Computed values

[the RPA on formation and cohesion (on r2SCAN's orbitals)] Fe4CoGa (space group P4/mmm) (remark: from ferromagnetic hcp Co): compound formation energy from RPA total energies = -0.093 eV/atom
[r2SCAN+rVV10] Na₂GeS₃ (space group P2₁/c): volumetric mass density = 2.61 g cm⁻³, decomposition energy (negative if stable) = -10 meV per atom, cohesive energy (E_coh) = 3.59 eV/atom [expt.: density 2.51 g/cm³ (monoclinic)]
[the RPA on a second structure type (on r2SCAN's orbitals)] Zn2PI (space group I-42d): relative energy of the α-NaFeO₂ structure type in the random-phase approximation = 266 meV per atom, absolute RPA energy difference from the α-NaFeO₂-type structure = 266 meV per atom
[r2SCAN, at 300 K with vibrations] LN-type SnZnO₃: equilibrium volume at 300 K (r2SCAN + phonons) = 11.36 Å^3/atom